First-principles data

compound & space group & system & functional & remark & result \\
\hline
TaIr & Pmma & Ir–Ta exchange defect, charge: 0 & r2SCAN & - & site-exchange energy for two neighboring atoms 1.31 eV \\
VGe₂ (vanadium digermanide) & P6₂22 & (0001) surface plane, top layer VGe₂, then VGe₂ & r2SCAN & - & surface formation energy 1.42 J m⁻² \\
Ag₂Zr(SeO₃)₂F₂ & Cmce & substitutional sulfur impurity at the fluorine site, 8f lattice site located at 0, 0.09, 0.12 & r2SCAN with HSE06 band edges & further charges may be stable & zero-phonon line for electron capture in charge state 0 2.18 eV; reorganisation energy λ for electron capture by a centre of charge 0 0.65 eV; average phonon energy for electron capture in charge state 0 48 meV; lower limit on the Huang–Rhys factor for electron capture by a center of charge 0 13.4; classical activation energy for non-radiative electron capture by a centre of charge 0 0.91 eV; luminescence peak if a centre of charge 0 captures an electron radiatively 1.53 eV \\
B1 strontium telluride & - & substitutional iron impurity at the strontium site & r2SCAN+rVV10 with HSE06 band edges & - & (0/+) charge transition level above the VBM 0.51 eV; (0/+) charge transition level below the CBM 1.94 eV; (−/0) charge transition level above the VBM 1.68 eV; (−/0) charge transition level below the CBM 0.76 eV \\
GaNbO₄ (gallium niobate) & C2/m & (010) surface plane, top layer GaNbO₄, then GaNbO₄, from the bulk band edges & HSE06 & - & ionization energy 8.20 eV \\
Pd0.492Pt0.508 & Fm-3m & random alloy & r2SCAN & - & ΔE_mix -27.9 meV atom⁻¹; Ω (regular solution model) -0.111 eV per shared site; total spin moment per atom 0.33 μB per atom; density 16.65 g/cm^3; volume in excess of the Vegard's law prediction -0.2 % \\
KNOF₂ (001) surface & Pnma & top layer O, then K, from the bulk band edges & HSE06 & - & conduction band minimum below the vacuum level 2.48 eV \\
BaAgSeF & P4/nmm & fluorine self-interstitial & HSE06 & - & (−/0) charge transition level above the VBM 1.01 eV; (−/0) charge transition level below the CBM 1.26 eV \\
monoclinic hafnia & - & hafnium–oxygen divacancy & r2SCAN & the host may rearrange around v_Hf–v_O(+1); the host may rearrange around v_Hf(-1) & pair binding energy (energy released on pairing) for v_Hf[−] + v_O[2+] -> (v_Hf-v_O)[+] 1.90 eV \\
Y₅.₃₃₃Sc₀.₆₆₇WO₁₂ & R3̄ & substitutionally disordered alloy & r2SCAN & - & formation energy from the elements -3.62 eV atom⁻¹ \\
VWO₄ & Cmmm & neutral vanadium vacancy defect, V-rich conditions & r2SCAN+U & - & net moment change -5 μB \\
GaN (gallium(III) nitride) & - & complex formed by a substitutional arsenic impurity at the nitrogen site and interstitial beryllium & HSE06 & the host may rearrange around As_N–Be_i(0) & total magnetic moment in charge state 0 0 μB \\